| Crystal | Symmetry | Functional | Result |
|---|---|---|---|
| Cu6TaVSe8 | #115 | r²SCAN | mean Bader atomic volume of copper 14.7 Å^3; mean Bader atomic volume of tantalum 14.3 Å^3; mean Bader atomic volume of vanadium 10.2 Å^3; mean Bader atomic volume of selenium 30.3 Å^3 |
| GaHfTe | #129 | r²SCAN | ε′(633 nm) 5.2; dielectric loss factor ε″ at 633 nm wavelength 9.0 |
| YAgBr4 | #12 | r2SCAN+rVV10 | EFG tensor eigenvalue Vzz for Ag 6.05 ×10²¹ V/m²; Ag quadrupolar asymmetry parameter ηQ 0.14; EFG tensor eigenvalue Vzz for Y -5.00 ×10²¹ V/m²; Y quadrupolar asymmetry parameter ηQ 0.41 |
| Hf4AlSn | #97 | r²SCAN | spectral reflectance R(λ) at 450 nm 49 %; spectral reflectance R(λ) at 550 nm 45 %; spectral reflectance R(λ) at 633 nm 45 %; spectral reflectance R(λ) at 650 nm 45 % |
| AlRhF6 | #148 | r²SCAN | Al 3p orbital occupancy per atom 0.5; occupied Al 3p band centre relative to the VBM -5.87 eV; Rh 4d orbital occupancy per atom 7.0; occupied Rh 4d band centre relative to the VBM -1.72 eV; F 2p orbital occupancy per atom 5.6; occupied F 2p band centre relative to the VBM -4.42 eV |
| Be3Mn4Si3O12Te | #218 | r2SCAN+U | bulk modulus divided by modulus of rigidity 2.63; longitudinal wave speed cL 7.10 km/s; transverse elastic wave velocity vt 3.57 km/s; average sound velocity 4.00 km/s; Debye temperature TD 506 K; minimum lattice thermal conductivity 1.4 W m⁻¹ K⁻¹ |
| Cs2CuPdO4 | Amm2 | r2SCAN+U | plasma energy 0.92 eV; rms band velocity at the Fermi level 0.96 ×10⁵ m/s; interconnect figure of merit ρλ 69.6 ×10⁻¹⁶ Ω m²; plasma frequency along the direction where it is lowest 0.26 eV; maximum plasma frequency 1.52 eV; resistivity–mean free path product along the best axis 28.5 ×10⁻¹⁶ Ω m² |
| VMo7 | #166 | r²SCAN | lightness (L*) 81; a* value 1; yellowness (b*) 1; C* value in CIELAB color space 1 |
| Ni5Zn2GaB2 | P4/mbm | r²SCAN | plasma energy 3.84 eV; rms band velocity at the Fermi level 3.87 ×10⁵ m/s; interconnect figure of merit ρλ 14.0 ×10⁻¹⁶ Ω m²; plasma frequency along the direction where it is lowest 3.04 eV; maximum plasma frequency 5.06 eV; resistivity–mean free path product along the best axis 8.86 ×10⁻¹⁶ Ω m² |
| TiWB3 | Cmcm | r²SCAN | density of states at the Fermi level 0.25 per eV per atom |
| CsMgCoH6 | #149 | r²SCAN | B0 32 GPa |
| CaBiAlO4 | #63 | r²SCAN | abs(CQ) for Bi 310 MHz; max. NQR freq. (Bi) 50.9 MHz; EFG tensor eigenvalue Vzz for Al 2.79 ×10²¹ V/m²; Al quadrupolar asymmetry parameter ηQ 0.28; abs(CQ) for Al 9.90 MHz; max. NQR freq. (Al) 2.93 MHz |